First-principles data

(100) 180° domain wall in orthorhombic Pca21 ZrO2, with the tetragonal pattern reversed and the polar layers in register, at +1% biaxial strain across the polar axis
functional: PBEsol
remark: not checked against measurements
wall energy: 269.1 mJ/m²
domain-wall migration barrier for a one-step move of the whole wall, oxygen crossing the cation plane: 22.1 mJ/m²
polarization change across the domain wall, with oxygen crossing the cation plane: 135.2 μC/cm²

gas-phase reaction MoCl6 + H2O → MoCl5(OH) + HCl
functional: PBE0-D3(BJ)
magnitude of the imaginary frequency at the transition state: 763 cm^-1
r‡(O···H), breaking: 1.214 angstrom
r‡(Mo···Cl), breaking: 3.224 angstrom
forming Cl-H bond length in the transition state: 1.510 angstrom
forming Mo-O bond length in the transition state: 2.068 angstrom

Zr (P63/mmc), intrinsic I_2 fault on the (0001) plane
functional: RPBE on r2SCAN geometries
remark: not checked against measurements
fault energy per unit area: 230 mJ/m²

baddeleyite-type (P21/c) HfO2 with Sc substituting 6.25% of the cations, dopant-compensating vacancies on 1.56% of the O sites and additional uncompensated vacancies on 1.56% of the O sites, zero pressure, one Hf30Sc2O62 SQS
functional: r²SCAN
remark: not checked against measurements
relative energy with respect to the ferroelectric Pca2_1 phase: -55.4 meV per formula unit